DFT results

Formula & Symmetry & System & Functional & Result & lab value \\
\hline
monoclinic Y$_2$MnFeO$_6$ & #14 & - & DFT (r2SCAN) & maximum local moment m$_{max}$ 3.83 μ_B; μ_0M_s 0.41 T; ferromagnetic stabilization energy relative to the lowest competing magnetic order -106 meV per magnetic atom & - \\
orthorhombic ScNbO$_3$ & #36 & - & DFT (r2SCAN) & theoretical minimum direct band gap 1.69 eV & - \\
cubic Y$_4$RhPt$_6$Ge$_6$ & #229 & - & DFT (r2SCAN) & net magnetization 0.00 Bohr magnetons per atom & - \\
monoclinic BiSbS & #12 & - & DFT (r2SCAN) & volume 29.3 Å³/atom & - \\
hexagonal MoRh$_6$Pd & #187 & - & DFT (r2SCAN) & volume 14.0 Å³/atom & - \\
monoclinic Ti$_6$CN$_3$ & #11 & (20-1) slab & DFT (r2SCAN) & surface energy σ 1.79 J/m² & - \\
tetragonal LiZnAs & #129 & - & DFT (r2SCAN) & ΔE (half-Heusler) -75 meV atom⁻¹ & - \\
triclinic Mg$_7$Zn$_2$Fe$_{21}$O$_{39}$N & #1 & - & DFT (r2SCAN) & maximum local moment m$_{max}$ 3.92 μ_B; μ_0M_s 1.01 T; ferromagnetic stabilization energy relative to the lowest competing magnetic order -166 meV per magnetic atom & - \\
orthorhombic LaAuO$_3$ & #62 & - & hybrid DFT (HSE06) & formation energy per atom -1.81 eV atom⁻¹ & - \\
trigonal La$_4$O$_5$ & #164 & - & DFT (r2SCAN) & theoretical minimum direct band gap 0.22 eV & - \\
monoclinic V$_2$MoO$_7$ & #14 & - & r2SCAN+U+rVV10 & formation energy per atom -2.20 eV atom⁻¹ & - \\
triclinic HfSnWSe$_6$ & #1 & - & r2SCAN+rVV10 & formation energy per atom -0.83 eV atom⁻¹ & - \\
Rb3Al3Si20 & Pm-3n & - & LAK & net magnetization 0.00 Bohr magnetons per atom & - \\
orthorhombic Co$_2$Ni$_4$N & #65 & - & DFT (r2SCAN) & maximum local moment m$_{max}$ 2.10 μ_B; μ_0M_s 0.00 T; magnitude of the spin polarization at the Fermi level 0.00 %; ferromagnetic stabilization energy relative to the lowest competing magnetic order -8 meV per magnetic atom & - \\
trigonal Sc$_2$SbTe$_3$ & #156 & - & r2SCAN+rVV10 & net magnetization 0.00 Bohr magnetons per atom & - \\
NiCo2O4 & Imma & - & r2SCAN+U & D$_{calc}$ 5.91 g/cm³ & NiCo2O4 (spinel, Fd-3m): density 5.99 g/cm³ (powder, theoretical (X-ray) density) \\
CaSi2Sb & P-1 & - & DFT (r2SCAN) & net magnetization 0.00 Bohr magnetons per atom & - \\
GaRuO4 & Pnc2 & - & DFT (r2SCAN) & maximum local moment m$_{max}$ 1.36 μ_B; μ_0M_s 0.00 T; ferromagnetic stabilization energy relative to the lowest competing magnetic order -150 meV per magnetic atom & - \\
NiMoO3 & P21/m & - & r2SCAN+U & formation energy per atom -1.68 eV atom⁻¹ & - \\
orthorhombic Li$_2$BeCl$_4$ & #62 & - & r2SCAN0 & theoretical energy band gap 9.06 eV & - \\
Fe2P-type BaCl$_2$ & - & - & r2SCAN+rVV10 & theoretical energy band gap 5.00 eV & - \\
tetragonal MnCoNi$_2$Be$_2$ & #99 & - & DFT (r2SCAN) & formation energy per atom -0.31 eV atom⁻¹ & - \\
orthorhombic CrMoN$_2$ & #31 & - & DFT (r2SCAN) & volume 9.5 Å³/atom & - \\
La4W3MoO14 & C2/m & - & r2SCAN+U & net magnetization 0.36 Bohr magnetons per atom & - \\
triclinic PtIrBr$_7$ & #2 & - & r2SCAN+rVV10 & volume 27.1 Å³/atom & - \\
trigonal LiMnTe$_2$ & #164 & - & DFT (r2SCAN) & D$_{calc}$ 5.48 g/cm³; formation energy with respect to competing phases 36 meV atom⁻¹; cohesive energy of the solid 3.05 eV atom⁻¹; total DOS at the Fermi energy 0.40 per eV per atom & - \\
tetragonal ThMn$_2$GaGe & #107 & - & DFT (r2SCAN) & shear modulus 61 GPa; modulus of elasticity 151 GPa & - \\
orthorhombic GdSbO$_3$ & #62 & - & DFT (r2SCAN) & K$_0$ 115 GPa & - \\
monoclinic YAu$_3$O$_6$ & #15 & - & r2SCAN+rVV10 & D$_{calc}$ 9.70 g/cm³; formation energy with respect to competing phases -8 meV atom⁻¹; cohesive energy of the solid 4.45 eV atom⁻¹ & - \\
SrReO3 & Pnma & - & DFT (r2SCAN) & K$_0$ 199 GPa & - \\
monoclinic ScGe$_3$N$_5$ & #11 & - & DFT (r2SCAN) & formation energy per atom -0.57 eV atom⁻¹ & - \\
rhombohedral ScTi$_4$Mn$_2$ & #166 & (10-17) slab & DFT (r2SCAN) & surface energy σ 1.66 J/m² & - \\